Simulation summary

According to r²SCAN+D3(BJ), C6H4BrAsO2 (space group P1) (under 2 GPa pressure) has a mean electron effective mass of 1.27 m_e.
According to DFT (PBEsol), ZnCdCs4Ge2 (space group C2/m) (biaxially strained by -1.5% in the (001) plane) has a mean electron effective mass of 0.37 m_e.
According to r²SCAN+rVV10, Si2CN4 (space group Aea2) (+1% axial strain in the [010] direction) has a mean electron effective mass of 1.12 m_e.
According to DFT (LDA), C8O4Se2 (space group Pca2_1) has a mean electron effective mass of 2.95 m_e.
At the DFT (r2SCAN) level, Y2InGaAl3P7 (space group Cm) (remark: doubtful) shows a mean electron effective mass of 0.52 m_e.
According to r²SCAN+rVV10, C2H6Cl5TaTe (space group Cmc2_1) (under 4 GPa pressure) (remark: doubtful) has a mean electron effective mass of 2.82 m_e.
According to r²SCAN-L, CdGa2SiAs4 (space group I-42m) has a mean electron effective mass of 0.05 m_e.
According to PBEsol+U, ScCuSe2 (space group P3m1) has a mean electron effective mass of 0.69 m_e.
At the DFT (r2SCAN) level, ramsdellite TiO2 (space group Pnma) (+1.5% uniaxial strain along [010]) shows a mean electron effective mass of 2.69 m_e. Experiment gives unstrained TiO2 (anatase, I41/amd) an electron mass of 1 m_e (approximate).
According to MGGAC, Cs3SO4H (space group P-43m) (lattice fixed to that of Cs3SO4F) has a mean electron effective mass of 0.57 m_e.
At the DFT (r2SCAN) level, Pb2BaTe3 (space group P-3m1) (biaxially strained by -0.5% in the (0001) plane) shows a mean electron effective mass of 0.21 m_e.
At the vdW-DF-C09 level, TaLi7O6 (space group R3) (applied [11-20]–[1-100] shear of +3%) (remark: doubtful) shows a mean electron effective mass of 2.56 m_e.
At the DFT (PBEsol) level, Cs2SiCl5Br (space group I4mm) shows a mean electron effective mass of 0.60 m_e.
At the rVV10 level, C14H10Br2 (space group P2_1/c) (under 1 GPa pressure) (remark: doubtful) shows a mean electron effective mass of 2.49 m_e.
At the revTPSS level, Rb2CaSe2O8 (space group R-3m) shows a mean electron effective mass of 0.50 m_e.
At the hybrid DFT (HSE06) level, tetragonal scheelite BiVO4 (space group I41/a) (+0.8% biaxial strain in the (001) plane) shows a mean electron effective mass of 1.09 m_e.
At the r²SCAN-L level, carbon bisulfide (space group Cmce) (under 2 GPa pressure) (remark: doubtful) shows a mean electron effective mass of 0.89 m_e.
According to HSE06+D3, C6H6BFO2 (space group P2_1/c) (biaxially strained by +2% in the (010) plane) has a mean electron effective mass of 2.87 m_e.
At the r²SCAN+D3(BJ) level, C34H54Te2 (space group P-1) (remark: doubtful: the cell isn't fully relaxed) shows a mean electron effective mass of 3.42 m_e.
At the hybrid DFT (HSE06) level, Al6Si5 (space group R-3c) (under 20 GPa pressure) shows a mean electron effective mass of 0.20 m_e.
According to DFT (r2SCAN), Zn2Cd3S2Te3 (space group Imm2) has a mean electron effective mass of 0.11 m_e.
At the SCAN level, copper aluminum selenide (space group P4_2/m) shows a mean electron effective mass of 0.52 m_e.
According to r²SCAN+rVV10, Ge2ZrF8 (space group C2/m) (-0.5% axial strain in the [010] direction) (remark: doubtful) has a mean electron effective mass of 1.72 m_e.
At the mBJ level, CdAg2SiS2Se2 (space group C2) (+1.6% biaxial strain in (001), no Poisson relaxation) shows a mean electron effective mass of 0.25 m_e.
At the DFT (r2SCAN) level, PbGe3O8 (space group C2/m) (+1.6% uniaxial strain along [010], other dimensions held) shows a mean electron effective mass of 0.17 m_e.
At the DFT (PBEsol) level, AlGa2In4P7 (space group R3m) (+0.5% axial strain in the [1-100] direction) shows a mean electron effective mass of 0.09 m_e.
According to DFT (r2SCAN), InTl2Br4Cl (space group I4mm) has a mean electron effective mass of 0.61 m_e.
According to DFT (r2SCAN), Sr4SeTe3 (space group Cmmm) (+1.2% axial strain in the [100] direction) (remark: doubtful) has a mean electron effective mass of 0.36 m_e.
According to WC, Cu2BiLaO4 (space group P-3m1) has a mean electron effective mass of 0.86 m_e.
At the TPSS level, AgP3O8 (space group C2/m) shows a mean electron effective mass of 0.57 m_e.
According to r²SCAN+rVV10, Se2S (space group P1) (biaxially strained by -2.4% in the (001) plane) has a mean electron effective mass of 0.34 m_e.
According to DFT (PBEsol), barium zinc oxide (space group P3_121) (biaxially strained by -0.8% in the (10-10) plane) has a mean electron effective mass of 0.37 m_e.